| crystal | symmetry | system | method | average absolute on-site spin moment within vanadium atomic spheres, with 4f moments left out [μ_B] |
|---|---|---|---|---|
| Y₀.₂₅Pr₀.₇₅VO₃ | No. 62 | disordered solid solution | r²SCAN+U | 1.51 |